Computed values

Tl$_{2}$WO$_{6}$ (space group P321) / r2SCAN+U / incompressibility 135 GPa
monoclinic Sr₂ErNbO₆ (space group C2/m) / r²SCAN / E$_{f}$ -3.42 eV atom⁻¹
TlNbO3 (space group Fd-3m) / r2SCAN+rVV10 / ρ$_{calc}$ 7.63 g cm⁻³ / energy above the convex hull of competing phases 6 meV atom⁻¹ / cohesive energy per atom 5.89 eV atom⁻¹
Zr$_{6}$Ni$_{7}$Sn$_{6}$ (space group C222) / r²SCAN (remark: the magnetic order is undecided) / net magnetic moment μ 0.01 μB/atom
ordered Ba$_{1.5}$Ca$_{0.5}$Be$_{2}$CN$_{4}$ (space group P4/nbm) / r²SCAN / E$_{f}$ -1.06 eV atom⁻¹
ZrAl$_{2}$ (space group P6/mmm) / r²SCAN / shear modulus G 78 GPa / Young's modulus 190 GPa
Li$_{4}$CaZn (space group P$\bar{6}$m2) / r²SCAN / E$_{f}$ -0.06 eV atom⁻¹
CaNi$_{7}$Al$_{8}$ (space group R3m) / r²SCAN / E$_{f}$ -0.59 eV atom⁻¹